Within HSE06, TiPtAuCu(100) surface (#119) (film thickness 5.8 Å) is found to have a density of states within about 0.2 eV of the Fermi energy of 0.608 states/eV per atom.

SnHgS2(100) surface (#2) (film thickness 11.2 Å) was studied in HSE06, where its density of states within about 0.2 eV of the Fermi energy equals 0.244 states/eV per atom.